BaCuGa (10-11) surface (P-6m2, no. 187); r2SCAN meta-GGA (remark: on the Ga side of (10−11), N next to Ba, H to Ba and Cu); dissociative adsorption barrier of gas-phase NH3 (r2SCAN): 0.11 eV; ΔE‡_diss(NH3*, r²SCAN): 0.69 eV; ETS for NH3 dissociation in r2SCAN: 0.11 eV
Y3Tl (Pm-3m), (111) surface; r2SCAN meta-GGA (remark: on (111), with the saddle 0.31 eV below the gas); dissociative adsorption barrier of gas-phase NH3 (r2SCAN): 0.00 eV
HfNi6Si4 (0001) surface (R-3m, no. 166); r2SCAN meta-GGA (remark: on (0001), N next to Si, H to Ni); dissociative adsorption barrier of gas-phase NH3 (r2SCAN): 0.19 eV; ΔE‡_diss(NH3*, r²SCAN): 0.62 eV; ETS for NH3 dissociation in r2SCAN: 0.185 eV; final-state energy for NH3 dissociation onto adjacent sites (r2SCAN): -1.27 eV
ThMgPb (112) surface (I4/mmm, no. 139); r2SCAN meta-GGA (remark: on (112), with the saddle 0.07 eV below the gas); dissociative adsorption barrier of gas-phase NH3 (r2SCAN): 0.00 eV
Hf2CBi (0001) surface (P63/mmc, no. 194); r2SCAN meta-GGA (remark: on the Hf side of (0001), with the saddle 0.66 eV below the gas); dissociative adsorption barrier of gas-phase NH3 (r2SCAN): 0.00 eV
Pt2Mo-type MoNi2 (110) surface (Immm, no. 71); r2SCAN meta-GGA (remark: on (110), with the saddle 0.18 eV below the gas); dissociative adsorption barrier of gas-phase NH3 (r2SCAN): 0.00 eV
La2O (0001) surface (R-3m, no. 166); r2SCAN meta-GGA (remark: on (0001), with the saddle 0.34 eV below the gas); dissociative adsorption barrier of gas-phase NH3 (r2SCAN): 0.00 eV
Th4Si3S (201) surface (Cmmm, no. 65); r2SCAN meta-GGA (remark: on (201), with the saddle 0.14 eV below the gas); dissociative adsorption barrier of gas-phase NH3 (r2SCAN): 0.00 eV